Computed values

Al3Ti (space group I4/mmm) (stoichiometric crystal, D022 structure) was studied in RPBE + transition-state theory with r2SCAN vibrations (remark: the same calculation in r2SCAN missed its lab check on diffusion in compounds; a lower path may exist), where its Arrhenius activation energy at 300 °C of the net-transport (not tracer) diffusivity of whole formula units (along c) equals 4.77 eV, its log10 of the net-transport (not tracer) diffusivity of whole formula units in cm²/s at 100 °C (along c) equals -62.3, its log10 of the net-transport (not tracer) diffusivity of whole formula units in cm²/s at 300 °C (along c) equals -39.9 and its log10 of the net-transport (not tracer) diffusivity of whole formula units in cm²/s at 400 °C (along c) equals -33.7.
An N atom (in C8H27MoN4; bonded to 2 C and Mo) of reacted Mo(NMe2)4 (turned into C8H27MoN4 (with H3 from the slab, on O)) on TiN(111), with a full layer of O in the places of the next N, and H on one O in three (coverage 1.08 per nm²) was studied in r2SCAN ΔSCF on r2SCAN+rVV10 geometries (remark: not checked against measurements; an idealized termination; other products may be lower; the hole is probably overscreened in this small cell; a charge-transfer final state, so the main line may lie higher), where its core-level N 1s binding-energy shift (relative to N bonded to 2 C and Mo in gaseous Mo(NMe2)4, after adding the adsorbate-free surface's work function) equals -0.87 eV and its final-state (screening) part of the N 1s shift (relative to N bonded to 2 C and Mo in gaseous Mo(NMe2)4, after adding the adsorbate-free surface's work function) equals -2.00 eV.
Within a collision-limit estimate on r2SCAN-D4//PBE0-D3(BJ), the gas-phase reaction ScI2 → ScI + I (remark: not checked against measurements; a ground state's spin is unsure) is found to have a log10 of an upper bound on the high-pressure rate constant in s⁻¹ (200 °C) of -24.8, a log10 of an upper bound on the high-pressure rate constant in s⁻¹ (300 °C) of -17.8 and a log10 of an upper bound on the high-pressure rate constant in s⁻¹ (400 °C) of -13.0.
Within r2SCAN ΔSCF on r2SCAN+rVV10 geometries, an N atom (bonded to 2 C and Zr; one of 2 alike) of intact adsorbed Zr(NMe2)4 on adsorbate-free Ir(111) (adsorbate coverage of 0.98 per nm²) (remark: its lab check passed, but had no case like this) is found to have a core-level N 1s binding energy (from the Fermi level, calibrated to one measured line) of 397.35 eV.
Within TASK, an O vacancy with 2 N in place of 2 O beside it near the interface of amorphous HfO2 on amorphous InGa3Zn2O8 (0.2 Å into the amorphous HfO2 from interface 1) (remark: one site in one model; the glass itself may hold the carrier; includes a wider rearrangement of the stack; the defect moves or rebonds away from this site; the same calculation in HSE06 missed its lab check) is found to have a transition level above valence band of amorphous InGa3Zn2O8 (+3/+2) of 1.97 eV.
Within HSE06 + Boltzmann transport with a constant mean free path, hexagonal Ni1 P1 W1 (space group P$\bar{6}$2m) (at the r2SCAN equilibrium geometry) (remark: the same calculation in r2SCAN missed its lab check) is found to have an ordinary weak-field Hall coefficient at 295 K (negative if electron-like) (field along a) of -4.72 ×10⁻¹⁰ m³/C, an ordinary weak-field Hall coefficient at 295 K (negative if electron-like) (field along c) of -3.52 ×10⁻¹⁰ m³/C and an ordinary weak-field Hall coefficient at 295 K (negative if electron-like) (averaged over directions) of -4.32 ×10⁻¹⁰ m³/C.
gaseous TaOF2⁻ (singlet, anion of: difluorooxotantalum) was studied in ωB97X-D3(BJ), where its zero-point energy equals 0.165 eV.
The reaction O-H* + O-GaEt2* → (O)2GaEt* + C2H6 (later ligand exchange; following O-H* + GaEt3 → O-GaEt2* + C2H6; the grafted Ga is bonded to one O and one OH of the surface) on hydroxylated β-Ga$_2$O$_3$(010) surface (5.8 terminal OH nm⁻², 5.8 bridging OH nm⁻²) (1.37 nm² supercell) was studied in rev-vdW-DF2//r2SCAN+rVV10 (remark: r2SCAN+rVV10 missed its lab check on barriers), where its activation barrier equals 0.66 eV and its reverse barrier (from the adsorbed products) equals 1.29 eV.
B on Si's site in alpha-quartz SiO2 (space group P3221) (in its lowest form at each charge) was studied in DFT-HSE06 (remark: not checked against measurements), where its transition level above valence band (0/-1) equals 1.96 eV, its pressure coefficient of the transition level's height above the valence band (0/-1) equals -59 meV/GPa and its pressure coefficient of the transition level's depth below the conduction band (0/-1) equals 164 meV/GPa.
Within HISS, the nitrogen-on-oxygen substitutional defect in amorphous indium-gallium-zinc oxide (In:Ga:Zn molar ratio of 3:2:1) (O site, original bond lengths Ga–O 1.88 Å, Zn–O 1.98 Å, In–O 2.36 and 2.58 Å) (remark: a learned potential made the glass; not checked against measurements, and a related check on crystals missed; a single hole may be bound too weakly; one site in one model) is found to have an effective correlation energy U of 0.06 eV.
Within r2SCAN+rVV10, an N atom (bonded to O and Co, and to Si of the surface) of intact adsorbed Co(CO)3(NO) on bare (100)-oriented silicon surface with asymmetric dimers in a primitive (2×2) pattern (adsorbate coverage of 0.85 per nm²) is found to have a bond length N-O of 1.46 Å, a bond length N-Co of 1.87 Å, a bond length N-Si (to the surface) of 1.78 Å and a height above the adsorbate-free surface's top heavy atom of 0.9 Å.
(CH$_3$)$_3$CNH$_2$ adsorbed on the Ru(0001) surface with 2.5 preadsorbed acetylacetonate ligands per nm² (1.59 nm² cell, acac: acetylacetonate) was studied in r2SCAN+rVV10//rev-vdW-DF2 (remark: the same calculation in rev-vdW-DF2 missed its lab check on clean surfaces; the clean surface's cell may differ in width), where its change in adsorption energy from the clean surface (positive if weaker) equals 0.56 eV.